Computed values

1. InBiTe2 (R3m), (11-20) surface, 13.1 Å film: HSE06 γ<sub>surf</sub> 0.2 J m⁻²
2. Sr3Ga2P4 (C2/c), Ge substituting for Ga, 1 in 8: vdW-DF3-opt1 (remark: doubtful: it includes the strain energy of another functional's geometry) substitution energy E<sub>sub</sub> 1.2 eV
3. Ir1 Mg3 Pt2 Y3 (P31m, trigonal), neutral Mg<sub>Y</sub>, cell size N<sub>atoms</sub> = 27: v2-sregTM electronic density of states near the Fermi level (within about 0.4 eV) 0.606 states/eV per atom
4. F8 Ge2 Sn1 (C2/m, monoclinic), S<sub>F</sub> (site 3 of 3), 1 in every 24 substituted: MS1 total magnetization of the cell 1 μB, maximum site-projected spin moment 0.307 μB
5. calcium zirconium oxide (R-3, rhombohedral), N<sub>O</sub>, 1 in every 18 substituted: r²SCAN total magnetization of the cell 1 μB, maximum site-projected spin moment 0.709 μB
6. As1 Ba1 Ca1 Cd1 P1 (Cmc2<sub>1</sub>, orthorhombic): HSEsol theoretical bandgap 1.5 eV
7. ordered CdSe<sub>0.5</sub>Te<sub>0.5</sub> (100) (P4/nmm, tetragonal), 4.2 Å thick film: HSE06 EA 3.8 eV
8. D019 Ti<sub>3</sub>Sn, Au<sub>Sn</sub>, 1 in every 6 substituted: HSE06 substitution energy E<sub>sub</sub> 0.5 eV
9. SrPtH4 (Immm), (001) surface, 10.5 Å film: vdW-DF3-opt1 ionisation energy 6.1 eV
10. Bi5 La6 Sb1 (C2/m, monoclinic): PBEsol Θ<sub>D</sub> (elastic) 192.5 K
11. B5 Ga1 P6 (P3m1, trigonal), O<sub>P</sub> (site 2 of 6), 16.7% O doping: r²SCAN electronic density of states near the Fermi level (within about 0.4 eV) 0.122 states/eV per atom
12. GaTaO4 (Cmmm), S substituting for O (next to 1 Ga and 2 Ta), 1 in 16: SevenNet-l3i5 (machine-learned potential) substitution energy E<sub>sub</sub> 4.0 eV